Crystal; Functional; Remark; Intersite standard deviation of the (+1/-1) level position (hydride centres only in the -1 state) [eV]
interstitial H in amorphous In-Sn-Zn oxide (In:Sn:Zn = 3:1:2); r²SCAN; "a learned potential made the glass; not checked against measurements; the RPA puts such levels lower in energy"; 0.17